When a neutral Zn vacancy in MgZn in P63/mmc (36-atom cell) is calculated with PBEsol, the DOS within ~0.4 eV of EF is 0.306 states/eV per atom.
When Na4Ta3SbO12 in P-1 is calculated with PBE (remark: doubtful), the conduction-band effective mass is 0.46 mₑ.
We ran CHGNet 0.3.0 (machine-learned potential) on the (001) surface plane of hafnium titanium nitride (Hf2TiN3) in Immm (film thickness 18.7 Å) and found that its surface energy is 1.24 J m-2.
We ran rSCAN on neutral interstitial O (O_i) in titanium ruthenium oxide (TiRuO4) in P-421m (supercell of 24 atoms) and found that its DOS within ~0.4 eV of EF is 0.462 states/eV per atom.
We ran PBEsol on Mg2CdSnZn4O8 in P1 and found that its atomic volume is 13.0 Å³ per atom.
We ran r2SCAN on a neutral S monovacancy (VS) (next to 2 Nb and 1 Re) in a sheet of niobium molybdenum rhenium sulfide (NbMoReS6) (supercell of 27 atoms) (remark: doubtful) and found that its electron affinity is 4.86 eV.
When potassium sodium chloride (KNa2Cl3) in Immm is calculated with WC, the frequency of the lowest Γ-point optical mode (negative values denote imaginary frequencies) is 71.66 cm^-1.
When a substitutional Pb impurity at the Sc site (PbSc) in ScGaAlInO6 in R3 (1 of 4 replaced) is calculated with r2SCAN, the a is 5.197 Å, the unit cell dimension c is 13.53 Å, the ⟨d⟩ from the doped site to its 6 NNs is 2.321 Å and the atomic volume change ΔΩ/Ω0 is 1.430 %.
We ran HSE06@PBE on ordered In0.6Al0.2Ga0.2P(010) surface in Cm (film thickness 8.1 Å) and found that its electron affinity is 3.84 eV.
We ran PBEsol on a neutral Ti antisite on the Hf site (TiHf) in ordered Hf0.5Ti0.5O2 in Pc (24-atom supercell, referenced to the pure elements) (remark: doubtful) and found that its ΔEf is 2.08 eV.
We ran HSE06 on a 2D sheet of zirconium disulfide (ZrS2) and found that its electron affinity is 5.04 eV.
We ran SevenNet-0+D3(BJ) (machine-learned potential) on GaAlN2 in P3m1 and found that its c44 is 92.37 GPa, its Poisson's ratio (Voigt–Reuss–Hill average) is 0.281, its longitudinal sound speed in the polycrystalline material is 8.327 km/s, its speed of sound (shear waves, polycrystal) is 4.599 km/s and its θD from elastic constants is 687.3 K.
When ordered In0.125Ga0.625Al0.25P0.75Sb0.25 in Fmm2 is calculated with PBEsol, the calculated VBM–CBM gap is 0.62 eV.
We ran PBEsol on a substitutional Bi impurity at the Sn site (BiSn) in magnesium tin antimonide (MgSnSb2) in R3m (1 of 7 replaced) (remark: doubtful) and found that its DOS within ~0.4 eV of EF is 0.246 states/eV per atom.
We ran HSE06@PBE on the (010) surface plane of sodium bismuth sulfide (NaBiS2) in Fdd2 (film thickness 11.6 Å) and found that its IP is 5.14 eV.
When a 2D sheet of CaSnF2I2 in P4mm (2-layer stack) is calculated with rev-vdW-DF2, the ⟨dNN⟩ is 2.708 Å, the vertical distance between the top and bottom atoms is 15.10 Å and the average layer spacing d_avg is 9.090 Å.
We ran PBE on ordered ZnS0.2Se0.4Te0.4(11-20) surface in R3m (film thickness 8.3 Å) and found that its ⟨dNN⟩ is 2.441 Å, its height difference between the highest and lowest nuclei in the film is 7.125 Å and its shortest interatomic contact is 2.286 Å.
We ran PBEsol on ordered InP0.5Sb0.5 in P3m1 and found that its compression modulus is 51 GPa.
We ran WC on the (11-20) surface of AgAl in R-3m (7.3 Å film) (remark: doubtful: it includes the strain energy of another functional's geometry) and found that its surface energy is 1.09 J m-2.
We ran PET-OMat-S (machine-learned potential) on a 2D sheet of 2H-tantalum disulfide (layer number N = 1) (remark: doubtful: it includes the strain energy of another functional's geometry) and found that its ΔHf is -1.06 eV per atom.
We ran r2SCAN+SOC on a substitutional Ti impurity at the Hf site (TiHf) (8-fold site) in Hf-Ga-Sn compound Hf5GaSn3 in P63/mcm (1 of 20 replaced) and found that its DOS within ~0.4 eV of EF is 0.525 states/eV per atom.
When a substitutional In impurity at the Sn site (InSn) in ZrSnSe3Te in P3m1 (1 of 4 replaced) is calculated with rev-vdW-DF2 (remark: doubtful: it includes the strain energy of another functional's geometry), the substitutional energy is 0.06 eV.
Measurements on bulk PbO (litharge (α, tetragonal), P4/nmm) find a band gap of 1.9 eV. We ran WC on a sheet of alpha-PbO in P4/nmm (3 layers) and found that its calculated VBM–CBM gap is 1.64 eV.
When B2 cobalt aluminide(110) surface in Pm-3m (film thickness 10.0 Å) is calculated with PBE, the workfunction is 4.86 eV.
In experiments on GaN (P63mc), the electron affinity is 4.1 eV. When zinc blende gallium nitride(110) surface in F-43m (film thickness 6.4 Å) is calculated with PBE0@PBE, the electron affinity is 3.56 eV.
When a (11-20)-cut slab of Ge3C (~7 Å thick) is calculated with PBE, the IP is 4.48 eV.
We ran PBEsol on the (100) surface plane of hafnium nickel silicide (HfNi2Si2) in I4/mmm (film thickness 7.5 Å) and found that its workfunction is 4.54 eV.
When rutile molybdenum dioxide(100) surface in P42/mnm (film thickness 11.5 Å) is calculated with PBEsol, the surface energy is 1.37 J m-2.
When ordered In0.25Ga0.25Al0.5Sb in R3m is calculated with PET-MAD-S 1.6 (machine-learned potential), the frequency of the lowest Γ-point optical mode (negative values denote imaginary frequencies) is 31.11 cm^-1.
When a (101) film of TiO2 (about 10 Å thick) is calculated with LDA, the calculated minimum vertical band gap is 2.037 eV.
We ran r2SCAN on a substitutional Mo impurity at the Ti site (MoTi) in TiZrCN in P4/mmm (1 of 8 replaced) and found that its DOS within ~0.4 eV of EF is 0.323 states/eV per atom.
We ran PBE on a 2D sheet of orthorhombic tantalum nickel selenide (layer number N = 1) and found that its workfunction is 4.88 eV.